Compound & Symmetry & Case & Theory & Remark & Result \\
\hline
gaseous InCl(NH2)2 & - & name: diamidochloroindium & ωB97X-D3(BJ) & - & distance between In and Cl 2.325 Å; In–N interatomic distance (central atom to ligand) 2.001 Å; θ(Cl–In–N) 115 degrees; N–In–N interatomic angle 129 degrees \\
cleavage of the SO2–H bond in gas-phase HSO2 & - & - & CCSD(T)//ωB97X-D3(BJ) & not checked against measurements & ΔE_diss(0 K) 0.69 eV \\
amorphous InGaZnO4 of low density (5.24 g/cm³) & - & Ga atom (bonded to 4 O; 3.70 Å from the defect) at an O vacancy holding one H (charge -1; as H on metal; the missing O was bonded to 1 In and 2 Zn; nearest metals Zn at 1.9 Å, In at 2.4 Å, Zn at 2.8 Å, Ga at 3.2 Å and Ga at 3.4 Å) & r2SCAN & not checked against measurements; a learned potential made the glass; metals trap two of the electrons, and in HSE06 such forms are almost never as stable as charge +1; without the cell's charged background, about 0.2 eV higher per unit of positive charge; with the core hole its sign may differ & initial-state gallium 1s core-electron binding energy minus its mean value in the film without defects 0.30 eV; initial-state ΔBE(Ga 1s) vs. the same atom without the defect -0.11 eV \\
T-phase (P42/nmc) HfO2 (001) film with 6 layers of metal ions and vacuum on both sides & - & indexed on a 3.6 × 3.6 × 5.2 Å cell, at +3% biaxial strain, bare, held to its symmetry & r²SCAN+rVV10 & not checked against measurements; keeps its phase only while its symmetry is held & distance between cation planes 1 and 2, counting inward from the surface (average of top and bottom faces) 2.583 Å; distance between cation planes 2 and 3, counting inward from the surface (average of top and bottom faces) 2.574 Å; distance between cation planes 3 and 4, counting inward from the surface (average of top and bottom faces) 2.566 Å \\
Cu & Fm-3m & substitutional Al-Ru pair (both on Cu sites), 108-site supercell, 4.41 Å apart, on lattice sites 4.37 Å apart, sharing 2 host neighbours & r2SCAN & - & minimum Ru-Cu distance 2.55 Å; offset Δr(Ru) from the lattice site 0.01 Å \\
monoclinic (P21/c) Hf0.5Zr0.5O2 with Ge on 6.25% of the cation sites & - & clamped to the polar phase's (111) plane at +2% biaxial strain, in its own lowest orientation, one quasi-random Hf15Zr15Ge2O64 cell & PBEsol & not checked against measurements & energy difference from the polar Pca2_1 film, E − E_film(Pca2_1) -7.5 meV per formula unit \\
wurtzite ZnO & - & hydrogen interstitial, charge +1 & r2SCAN & rough, as an atom is too loosely held to be harmonic & on-site force constant of H along the softest direction 1.2 eV/Å²; on-site force constant of H along the intermediate principal axis 1.2 eV/Å²; H self-force constant along the stiffest principal axis 48.6 eV/Å² \\
4H-SiC & P63mc & Ti on Si's site, in its lowest form at each charge & r2SCAN & not checked against measurements & relaxation volume (charge state -1, electron reservoir at the VBM) 7.2 Å^3; relaxation volume for q = -1, E_F at the CBM 6.8 Å^3; biaxial strain coefficient of the formation energy ((001) plane, tensile strain positive) in charge state -1, Fermi energy at the valence-band maximum -198 meV/%; strain derivative of the defect formation energy for uniaxial stress along [100] (tensile strain positive), charge state -1, E_F at the VBM, minimum over defect orientations -90 meV/%; maximum strain derivative of the defect formation energy over orientations, uniaxial tension along [100], charge state -1, Fermi level at the VBM -59 meV/% \\